DFT results

PBEsol on HSE06 geometries gives the O–vacancy pair (O_C–V_C) in C (carbon) (Fd-3m) (charge +1, spin 1/2, about Cs symmetry, nucleus: C with 4 C at 1.53 to 1.55 Å, 2.42 Å from the atom with the most spin, mean of 2 alike, the higher in isotropic coupling's size of 2 such) (remark: may be spin-contaminated) an isotropic ¹³C hyperfine coupling constant of 23.5 MHz, an axial component b of the carbon-13 hyperfine tensor (A∥ = a + 2b) of 3.89 MHz and a net unpaired spin inside the atomic Voronoi polyhedron of 0.030 electrons.
r²SCAN on HSE06 geometries predicts that Co on Si's site in 3C-SiC (F-43m) (3C polytype, charge -2, spin 3/2, about Td symmetry, nucleus: C with 4 Si at 1.87 to 1.90 Å, 3.61 Å from the atom with the most spin, mean of 12 alike) (remark: in a test radical the isotropic part was over 25% off the all-electron value) has an isotropic ¹³C hyperfine coupling constant of 0.17 MHz and an axial component b of the carbon-13 hyperfine tensor (A∥ = a + 2b) of 0.31 MHz.